First-principles data

MgSb4O8 [P-1, triclinic]; MACE-MPA-0 (machine-learned potential); volume: 15 Å3/atom
Ga3SbN3As [P3m1]; DFT-HSE06; lowest optical phonon frequency at Γ (imaginary shown as negative): 36.21 cm^-1
NbRuNiAl [F-43m]; DFT-r2SCAN; lowest optical phonon frequency at Γ (imaginary shown as negative): 138.2 cm^-1
LaInF4 [C2/c, monoclinic]; HSE03+SOC; volume: 23 Å3/atom
GaAlSSe2 [Cc, monoclinic], (001)-plane biaxial strain: -4.5%, cell clamped out of plane; PET-MAD-S 1.6 (machine-learned potential); lowest optical phonon frequency at Γ (imaginary shown as negative): 65.16 cm^-1
SrCu2 [P6/mmm, hexagonal]; DFT-HSE06; electronic DOS in a window of about ±0.2 eV centered on the Fermi energy: 0.356 states/eV per atom; Fermi velocity averaged over the Fermi surface: 7.247 10⁵ m/s; shear modulus (VRH average): 19.93 GPa; VRH Young's modulus: 51.53 GPa; C11: 75.24 GPa; C12: 36.10 GPa
WMoSi2C4 [P3m1, trigonal]; DFT (LDA); calculated bandgap energy: 0.0 eV
Zr2CuAs4 [P-4m2], -0.75% biaxial strain in the (001) plane; DFT-HSE06; calculated bandgap energy: 0.0 eV
VW2CN2 [Amm2, orthorhombic]; rMS-RPBEl (remark: doubtful: it includes the strain energy of another functional's geometry); formation enthalpy: -0.3 eV/atom
AgSn2Te3 [Immm, orthorhombic]; DFT-PBEsol (remark: without LO-TO splitting); maximum zone-center phonon frequency (no LO-TO splitting): 122 cm^-1
Ti2CuAg3 [P-6m2, hexagonal], -1.5% equibiaxial strain in (11-20); DFT-r2SCAN; volume: 16 Å3/atom
Pd4AlGa3 [Im-3m, cubic]; DFT-r2SCAN; volume: 14 Å3/atom
ringwoodite (Mg2SiO4), -2.4% equibiaxial strain in (001); DFT-r2SCAN; density ρ: 3.684 g/cm³; average nearest-neighbor distance: 1.756 Å; minimum first-shell distance around Mg: 2.014 Å; first-shell Mg bond distance (max.): 2.087 Å; strain perpendicular to the (001) plane: 1.653 % [measured: unstrained Mg2SiO4 (ringwoodite, Fd-3m): density = 3.56 g/cm³]
Sr3ZnO4 [Cmmm, orthorhombic]; rigid-ion Morse (force field) (remark: doubtful: it relaxed to a cell whose proportions differ from the given one's by over 8%); shear modulus (VRH average): 34.71 GPa; VRH Young's modulus: 89.87 GPa; ν_H: 0.294; polycrystalline longitudinal sound velocity: 4.721 km s⁻¹; polycrystalline transverse sound velocity: 2.548 km s⁻¹; θ_D from elastic constants: 341.6 K
MgSnAsP [I2_12_12_1, orthorhombic]; PET-OMat-S (machine-learned potential); volume: 27 Å3/atom
SrCaZrPbO6 [R3, rhombohedral], uniaxial strain ∥ [1-100]: +0.8%; MACE-MPA-0 (machine-learned potential); E_strain: 0.450 meV per atom; σ (uniaxial, tension positive): 1.237 GPa
Ba2InSi3 [Cm], on the lattice of Ba2InGa3; DFT-r2SCAN; calculated bandgap energy: 0.0 eV
Zn7Se5Te2 [R3m, rhombohedral]; DFT-r2SCAN (remark: doubtful); c-axis lattice thermal conductivity at 300 K: 9.463 W m-1 K-1
IrPd [P4/mmm]; HISS; calculated bandgap energy: 0.0 eV
BeZn2SeTe2 [P3m1]; PET-OMat-S+D3(BJ) (machine-learned potential); volume: 24 Å3/atom
InAl3P2SbAs [Cm, monoclinic]; DFT-HSE06; volume: 24 Å3/atom
Ga2TeSe [P4mm, tetragonal]; DFT-r2SCAN; basal-plane ρλ: 9.402 10⁻¹⁶ Ω m²; c-axis resistivity–mean free path product: 115.7 10⁻¹⁶ Ω m²
CuMgPtSb [F-43m, cubic]; N12-SX; calculated bandgap energy: 0.0 eV
Ir2CoCuAl4 [C222]; PET-OMat-S (machine-learned potential); volume: 13 Å3/atom
K2PdO3 [C2/m]; SOGGA11; calculated bandgap energy: 0.7 eV
CaAgO2 [C2/m, monoclinic]; vdW-DF3-opt1; volume: 13 Å3/atom
Sr2GeO4 [Fddd, orthorhombic]; HISS; calculated lowest direct bandgap: 6.255 eV
Pd5In [R32, rhombohedral], in the unit cell of Ag5In; DFT-r2SCAN; bulk resistivity at room temperature: 16 μΩ cm
PTe [I4/mmm, tetragonal]; DFT-r2SCAN; electronic DOS in a window of about ±0.2 eV centered on the Fermi energy: 0.373 states/eV per atom; Fermi velocity averaged over the Fermi surface: 10.76 10⁵ m/s
FrCs3Br4Cl4 [Amm2, orthorhombic]; DFT-HSE06; highest Γ-point phonon frequency of the simulation cell: 260.4 cm^-1; formation energy referenced to the C2/m phases of FrBrCl and CsBrCl: 0.452 meV per atom
Mg2Cd2HgTe5 [Imm2]; ωB97X (remark: doubtful: the k-mesh, or the interpolation on it, may be too coarse); calculated lowest direct bandgap: 6.209 eV
Sr2ZnO2Br2 [C2/m, monoclinic]; rVV10; volume: 22 Å3/atom